| crystal | symmetry | case | functional | result |
|---|---|---|---|---|
| cubic ScCo2Zr | Fm-3m | - | hybrid DFT (HSE06) | lowest zone-centre optic mode frequency (negative when imaginary) 179.4 1/cm |
| TiSnTaSe6 | P3m1 | +1% biaxial strain in the (10-10) plane | r2SCAN+D3(BJ) | lowest zone-centre optic mode frequency (negative when imaginary) 17.52 1/cm |
| CuBC4N4 | P-43m | - | hybrid DFT (HSE06) | lowest zone-centre optic mode frequency (negative when imaginary) 89.95 1/cm |
| Al2In2PAs3 | C2/m | +1.2% biaxial strain in the (001) plane | DFT (r2SCAN) | lowest zone-centre optic mode frequency (negative when imaginary) 42.22 1/cm |
| tetragonal LaZnSn2 | P4/nmm | on the lattice of YZnSn2 | DFT (r2SCAN) | lowest zone-centre optic mode frequency (negative when imaginary) 63.62 1/cm |
| hexagonal LaPdSi | P6_3/mmc | - | N12 | lowest zone-centre optic mode frequency (negative when imaginary) 79.44 1/cm |
| Ca3BAsO3 | P63/mmc | - | PET-OMAD-S+D3(BJ) (machine-learned potential) | lowest zone-centre optic mode frequency (negative when imaginary) 84.23 1/cm; isotropic average of the lattice thermal conductivity tensor at 300 K 3.430 W/m-K; lattice thermal conductivity κ⊥ (normal to c) at 300 K 3.399 W/m-K; κL along the c axis at 300 K 3.492 W/m-K; average lattice thermal conductivity of the isotopically pure crystal at 300 K 3.465 W/m-K |
| MgHfZrZn | P4mm | - | DFT-PBEsol | lowest zone-centre optic mode frequency (negative when imaginary) 104.5 1/cm; ab-plane electron-phonon resistivity at 300 K 41.30 μΩ cm; ρph(300 K) along c 92.71 μΩ cm; λ 0.652; average distance an electron travels between collisions at 300 K 3.151 nm |
| trigonal ZrSn2S5Se | P3m1 | - | r2SCAN+D3(BJ) | lowest zone-centre optic mode frequency (negative when imaginary) 22.68 1/cm |
| monoclinic Re3Al2Si4 | C2 | - | DFT-PBEsol | lowest zone-centre optic mode frequency (negative when imaginary) 112.0 1/cm |
| rhombohedral Ba4TeSe3 | R-3m | - | DFT (r2SCAN) | lowest zone-centre optic mode frequency (negative when imaginary) 46.29 1/cm; average high-frequency dielectric constant 4.931; n_avg (long-wavelength limit, mean over directions) 2.220; extraordinary minus ordinary refractive index -0.005 |
| TiAuGa2 | P4/mmm | on the lattice of TiAuAl2 | MACE-MPA-0 (machine-learned potential) | lowest zone-centre optic mode frequency (negative when imaginary) 83.87 1/cm |